Simulation summary

r2SCAN+rVV10 run on single Cl adatom on uncoated InAs(110) finished: nearest In neighbor distance in the transition-state geometry of the most favorable hop = 2.71 Å, height above the topmost atom of the clean surface at the saddle point of the lowest-barrier hop = 0.91 Å, Bader charge in the transition state (TS) of the easiest hop = -0.67 e, adatom local spin magnetic moment, magnitude, by Hirshfeld analysis at the saddle of the minimum-barrier hop = 0.03 μB